r2SCAN meta-GGA predicts that O migration by the interstitial mechanism in ZrSi2 (Cmcm) (remark: not checked against measurements; an unconverged hop may be higher) has a diffusion barrier in the (010) plane without zero-point correction of 0.75 eV and a migration energy Em within the (010) plane including zero-point energy of 0.72 eV. r2SCAN on r2SCAN+rVV10 geometries gives intact adsorbed SiF2 on bare (111)-oriented copper surface (1.14 nm⁻² coverage) an electron work function (EWF) with adsorbate of 5.24 eV. rev-vdW-DF2 predicts that the band of the up-and-down vibration of H bonded to three Mo (mixed with the in-plane vibration of H bonded to three Mo; one mode per cell) at the reacting site after the step H2O → OH* + H* (H2O dissociates at a bond to H) on Mo(110) with a (2×1) half-layer of O in threefold hollows (slab model with a cell area of 1.1 nm²) (remark: not checked against measurements; the product may have lower forms) has an IR intensity per cell with the field normal to the surface of 1.5 km/mol. r2SCAN on r2SCAN+rVV10 geometries gives a C atom (in C8H25N4Zr; bonded to 3 H and N; one of 8 alike) of reacted Zr(NMe2)4 (turned into C8H25N4Zr (with H from the slab, on O)) on OH-terminated amorphous Al2O3 (7.2 OH nm⁻²) (0.45 nm⁻² coverage) (remark: one small patch, and a learned potential made the glass; the surface is metastable, as it has a lower form; other products may be lower) a ground-state Bader charge of C of 0.37 e, a q_Bader(C) with the core hole (hole charge included) of -0.76 e, an extra electrons in the adsorbate's Bader volumes with the core hole relative to the ground state (overestimate of charge transfer) of 0.09 and an initial-state C 1s CLS range over like atoms (max − min) of 0.86 eV. r2SCAN meta-GGA gives a N–B defect pair (N_O–B_Si) in sinoite (disilicon dinitride oxide) (charge +2, C1 symmetry, atom: the defect's N, with 1 N and 1 B as neighbours) (remark: the ground state's spin is unsure) a largest wavenumber from the one-atom partial Hessian (rest of the lattice frozen) of 1034 1/cm, an Einstein-oscillator wavenumber ν̃_E for one atom vibrating along its second-stiffest axis in an otherwise rigid lattice of 673 1/cm and a lowest vibrational wavenumber from the single-atom partial Hessian (all other atoms frozen) of 459 1/cm. r2SCAN meta-GGA gives Au migration by the interstitial mechanism in Ni3Si (Pm-3m) a Bader charge on Au in the most stable configuration of -0.60 e, a m_Au, lowest-energy state of 0 Bohr magnetons, a defect relaxation volume in the ground state of 26.3 Å³, a closest Au-Ni contact in the lowest-energy structure of 2.55 Å and a closest Au-Si contact in the lowest-energy structure of 2.62 Å. HSE06 on r2SCAN geometries gives an O atom (bonded to 3 In and 1 Ga; 2.91 Å from the defect) at an O vacancy (charge 0; the missing O was bonded to 2 In and 1 Ga; nearest metals In at 1.7 Å, In at 1.9 Å, Ga at 2.6 Å, Ga at 3.1 Å and Ga at 3.4 Å) in amorphous In-Ga-Zn oxide (In:Ga:Zn = 3:2:1) (remark: such values missed their lab check; a learned potential made the glass) a C_Q(¹⁷O) of -1.31 MHz. HSE06 on r2SCAN geometries gives an O atom (bonded to 2 In and 1 Ga; 3.92 Å from the defect) at interstitial H (charge -1; as a hydroxyl; nearest metals Zn at 2.3 Å, In at 2.4 Å, In at 2.5 Å, In at 3.0 Å and In at 3.2 Å) in In-Ga-Zn oxide (amorphous, 3:1:1 metal atomic ratio) (remark: such values missed their lab check; a learned potential made the glass; it may ionize in a larger cell; metals trap two of the electrons, and in HSE06 such forms are almost never as stable as charge +1) a C_Q(¹⁷O) of 5.17 MHz.